KTlH2Br4 (I422) by r2SCAN (remark: doubtful) => electron effective mass 0.47 m_e
K2Li2SnTe4 (Fmm2) by LDA => hole eff. mass (directional harmonic avg.) 0.656 m_e
dilithium peroxide (P-6m2), +3% shear strain between [0001] and [11-20] by PBEsol => strain energy per atom 0.255 meV/atom, shear stress 0.327 GPa
Zr3Sn (P6_3/mmc) by PBEsol (remark: without LO-TO splitting) => ω_max(Γ) 200 cm^-1
CdPbSSe (R3m) by PBEsol => ΔE_f -0.43 eV per atom
KZn4P3 (R-3m) by HSE12s => theoretical E_gap 1.24 eV
TlCd2BO3BrCl (R3) by HSE06 => theoretical smallest direct gap 4.965 eV
ordered ZnS0.25Se0.75 (P3m1), -1.5% biaxial strain in the (0001) plane by HSE06 => theoretical smallest direct gap 2.447 eV, strain energy per atom 4.270 meV/atom, avg. in-plane stress (+ = tension) -2.081 GPa
GeSi4C (Cm) by PET-OMAD-S (machine-learned potential) => ΔE_f 0.16 eV per atom
AlBN2 (R3m), -0.8% uniaxial strain along [0001] by M11 => theoretical E_gap 9.73 eV
Sr2Zn2GeSn (P-6m2) by HSE06 => DOS near E_F (about ±0.2 eV) 0.181 states/eV per atom, isotropic shear modulus μ (Hill approximation) 34.47 GPa, E_VRH 81.93 GPa, C11 113.5 GPa, C12 24.38 GPa, C13 21.52 GPa
Tl2ZnF4 (I4/mmm) by LDA (remark: doubtful: it includes the strain energy of another functional's geometry) => ΔE_f -2.09 eV per atom